We ran HSE on orthorhombic HfPtSi [Pnma, orthorhombic] and found that its calculated SOC-corrected band gap is 0.00 eV.

We ran HSE on LaBiScO2 [Cmcm] and found that its calculated SOC-corrected band gap is 0.00 eV.